DFT results

| formula | theory | remark | activation energy of diffusion, Ea, with any defect formation energy included [eV] |
|---|---|---|---|
| bulk diffusion of N in Ru | DFT (r2SCAN) | this method missed its lab check | 1.01 |